First-principles data

Calculations on Sr2Sc2O5 (P4/mmm) with LDA (remark: doubtful: it includes the strain energy of another functional's geometry) yield an E_form of -3.50 eV per atom.